compound	space group	case	method	remark	result
As$_{3}$Ga$_{5}$NP	No. 8	-	r2SCAN	doubtful: the gap is so narrow that the bands may be inverted	hole mass (harmonic mean over directions) 0.096 m_e
AlGaS3	Cc	-	BEEF-vdW	-	hole mass (harmonic mean over directions) 1.658 m_e; shear modulus (Hill average) 24.15 GPa; Young's modulus (Hill average) 58.08 GPa; highest zone-centre vibration of the computed cell 480.5 cm⁻¹; energy of mixing from Ga2S3 and Al2S3 in the Cc structure 2.853 meV/atom; Poisson's ratio (Hill average) 0.202
BaCdO$_{2}$ (barium cadmium oxide)	No. 166	-	LDA	-	hole mass (harmonic mean over directions) 0.857 m_e
YTeI	Pmmn	-	r2SCAN+D3(BJ)	doubtful	hole mass (harmonic mean over directions) 0.464 m_e
Rb$_{4}$STe	No. 166	-	PBEsol	doubtful	hole mass (harmonic mean over directions) 2.347 m_e
Sc$_{3}$In$_{2}$AlN$_{6}$ (scandium indium aluminum nitride)	No. 10	-	r2SCAN	-	hole mass (harmonic mean over directions) 0.341 m_e; shear modulus (Hill average) 139.3 GPa; Young's modulus (Hill average) 341.4 GPa; Poisson's ratio (Hill average) 0.225; longitudinal speed of sound in a polycrystal 8.237 km/s
AsB$_{5}$N$_{2}$P$_{2}$	No. 119	-	r2SCAN	-	hole mass (harmonic mean over directions) 0.279 m_e
Al$_{3}$GaP$_{2}$Sb$_{2}$	No. 115	-	WC	-	hole mass (harmonic mean over directions) 0.202 m_e
YGa6AlN8	P-42m	-	PBEsol	-	hole mass (harmonic mean over directions) 2.114 m_e; shear modulus (Hill average) 75.50 GPa; Young's modulus (Hill average) 198.0 GPa; elastic constant C11 241.5 GPa; elastic constant C12 141.1 GPa
C$_{4}$N$_{4}$PbS$_{4}$Sr	No. 5	-	r2SCAN	doubtful	hole mass (harmonic mean over directions) 1.136 m_e
Sr2HfSnO6	C2/m	-	r2SCAN+D3(BJ)-ATM	-	hole mass (harmonic mean over directions) 2.058 m_e
C$_{6}$PbSi$_{5}$	No. 157	-	LDA	-	hole mass (harmonic mean over directions) 0.687 m_e
Mg$_{2}$AlBiO$_{6}$ (magnesium aluminum bismuth oxide)	No. 146	-	PBEsol+D3	-	hole mass (harmonic mean over directions) 1.943 m_e
As$_{2}$CsMg$_{4}$P	No. 123	-	vdW-DF-cx	-	hole mass (harmonic mean over directions) 0.508 m_e; shear modulus (Hill average) 22.53 GPa; Young's modulus (Hill average) 54.49 GPa; elastic constant C11 83.04 GPa; elastic constant C12 15.11 GPa
AuRhF$_{4}$ (gold rhodium fluoride)	No. 65	-	HSE06+D3(BJ)	doubtful	hole mass (harmonic mean over directions) 2.280 m_e
Al$_{2}$GaP$_{2}$Sb	No. 8	-	MGGAC	doubtful	hole mass (harmonic mean over directions) 0.429 m_e
Al$_{2}$InNP$_{2}$	No. 44	-	PBEsol+D3(BJ)	doubtful	hole mass (harmonic mean over directions) 0.272 m_e
Rb$_{4}$LiH$_{5}$ (rubidium lithium hydride)	No. 166	-	PBEsol	-	hole mass (harmonic mean over directions) 1.250 m_e
K$_{2}$InGaH$_{4}$ (potassium indium gallium hydride)	No. 38	-	SG4	doubtful	hole mass (harmonic mean over directions) 0.163 m_e
AgZn$_{2}$InSe$_{4}$ (silver zinc indium selenide)	No. 121	-	r2SCAN	-	hole mass (harmonic mean over directions) 0.242 m_e
rock-salt CsF	Fm-3m	+1.6% uniaxial strain along [001]	PBEsol	-	hole mass (harmonic mean over directions) 1.799 m_e; energy relative to the unstrained cell 0.583 meV/atom; uniaxial stress, positive in tension 0.621 GPa
HgSiF$_{6}$ (mercuric fluorosilicate)	No. 148	-	AM05	-	hole mass (harmonic mean over directions) 2.422 m_e
Cl$_{4}$I$_{2}$Rb$_{2}$S	No. 139	-	TASK	-	hole mass (harmonic mean over directions) 0.263 m_e
KRbH2I4	I422, tetragonal	-	PBEsol	-	hole mass (harmonic mean over directions) 0.732 m_e; shear modulus (Hill average) 5.22 GPa; Young's modulus (Hill average) 13.38 GPa; highest zone-centre vibration of the computed cell 897.6 cm⁻¹; energy of mixing from RbHI2 and KHI2 in the I4/mcm structure 1.942 meV/atom; Poisson's ratio (Hill average) 0.281
Cu2ZnI4	P-42m	-	r2SCAN	-	hole mass (harmonic mean over directions) 0.690 m_e
AlBiGa$_{4}$P$_{2}$Sb$_{2}$	No. 8	-	r2SCAN	-	hole mass (harmonic mean over directions) 0.091 m_e; highest zone-centre vibration of the computed cell 405.8 cm⁻¹; energy of mixing from Ga4AlP2Sb3 and Ga4AlP2Bi3 in the Cm structure 3.819 meV/atom
Ca$_{2}$CdSe$_{2}$Te$_{2}$Zn	No. 25	-	r2SCAN+SOC	doubtful	hole mass (harmonic mean over directions) 1.241 m_e
MgZn3STe3	Amm2	-	optPBE-vdW	-	hole mass (harmonic mean over directions) 0.236 m_e; shear modulus (Hill average) 18.26 GPa; Young's modulus (Hill average) 47.89 GPa; Poisson's ratio (Hill average) 0.311; longitudinal speed of sound in a polycrystal 3.799 km/s
Sr$_{2}$Mg$_{4}$Bi$_{3}$Sb (strontium magnesium bismuth antimonide)	No. 38	-	r2SCAN	doubtful	hole mass (harmonic mean over directions) 0.295 m_e
B$_{2}$GaN$_{2}$P	No. 119	-	LDA	-	hole mass (harmonic mean over directions) 0.335 m_e
PbZn$_{4}$Se$_{5}$ (lead zinc selenide)	No. 44	-	PBEsol+D3(BJ)	doubtful	hole mass (harmonic mean over directions) 0.682 m_e
GaIn$_{5}$S$_{3}$Se$_{3}$	No. 156	-	r2SCAN+D3(BJ)	-	hole mass (harmonic mean over directions) 0.306 m_e